* ZnGeSiO₅ (Pcca, #54): DFT (r2SCAN) cell volume per atom 11.3 Å^3/atom
* ordered Mg₀.₂₅Hg₀.₇₅Te (P4̄3m, #215): r2SCAN+rVV10 shear modulus 13 GPa, modulus of elasticity 36 GPa